Sn₂SiGe₃ (No. 119) / DFT-PBEsol / density of states within about 0.2 eV of the Fermi level: 0.041 states/eV per atom / shear modulus (Hill average): 36.14 GPa / Young's modulus (Hill average): 90.19 GPa / elastic constant C11: 111.1 GPa / elastic constant C12: 26.91 GPa / elastic constant C13: 41.52 GPa
Rh2O3(II)-type ferric oxide (No. 60), substitutional selenium impurity at the oxygen site (site 1 of 2), 1 in 24 / r2SCAN+rVV10 / largest spin moment on one atom: 4.057 μB
TiCuGeSi (P4/nmm), neutral Si-on-Cu antisite, 32-atom cell / EV93 / density of states within about 0.4 eV of the Fermi level: 0.305 states/eV per atom
AlSb (P42/mnm), (100) surface, 11.2 Å film / BLYP (remark: doubtful: it includes the strain energy of another functional's geometry) / surface energy: 0.4 J/m²